Formula & Symmetry & System & Theory & Remark & Result \\
\hline
Pd$_{5}$Al & Pnma, no. 62 & - & rev-vdW-DF2 & not checked against measurements; counts from a falsely ferromagnetic state of an element & harmonic formation free energy at 200 °C -0.458 eV/atom; harmonic formation free energy at 300 °C -0.458 eV/atom; harmonic formation free energy at 400 °C -0.457 eV/atom \\
amorphous indium zinc oxide (In:Zn = 1:2) with self-trapped holes forming a peroxide defect of charge +2 & - & on atoms within a few Å of an O site at the top of the valence band, originally bonded to Zn at 1.92 Å, Zn at 1.94 Å, In at 2.09 Å, Zn at 2.10 Å, Fermi level at the conduction band minimum, against the perfect film & r2SCAN meta-GGA & a learned potential made the glass; not checked against measurements, and a related check on crystals missed; one site in one model; the holes would rather be in the valence band & defect formation energy E^f[X^q] for q = +2 2.61 eV \\
InGaZnO$_{4}$ in the amorphous phase & - & In atom (neighbours O at 2.05, 2.10, 2.13, 2.15 and 2.25 Å; nearest metal Ga at 3.04 Å; 4.07 Å from the defect) at an O vacancy (charge +1; the missing O was bonded to 1 In, 1 Ga and 1 Zn; nearest metals In at 1.9 Å, Zn at 2.1 Å, Ga at 2.3 Å, In at 3.0 Å and In at 3.4 Å) & HSE06 on r2SCAN geometries & not checked against measurements; a learned potential made the glass; it may ionize in a larger cell; this method's Ga and In couplings were 30 to 70% too small in two measured radicals; the isotropic part lacks core polarization; this form is never the stable one in HSE06 & ¹¹⁵In Fermi contact hyperfine coupling 76.2 MHz; principal hyperfine parameter A$_{ii}$ of ¹¹⁵In (smallest in magnitude) 75.0 MHz; ¹¹⁵In hyperfine coupling tensor principal component (intermediate in magnitude) 75.3 MHz; principal ¹¹⁵In hyperfine coupling constant of greatest magnitude 78.4 MHz \\
OH-terminated α-cristobalite SiO$_{2}$(101) bearing 4.9 single Si–OH groups per square nanometer & - & surface O atom (bonded to 2 Si, and to La of the adsorbate; 1.7 Å below the adsorbate-free surface's top heavy atom) beside the adsorbed product of the step La-O-H* + HfCl4 → La-O-HfCl3* + HCl (earlier: LaCp3 binds at O-H and loses Cp as CpH, then H2O replaces the grafted group's Cp with OH, releasing CpH (twice)), surface concentration Γ = 0.61 nm⁻² & r2SCAN on r2SCAN+rVV10 geometries & the product may have lower forms & Bader effective charge of oxygen in the ground state -1.62 e; q$_{Bader}$(O) with the core hole (hole charge included) -0.91 e \\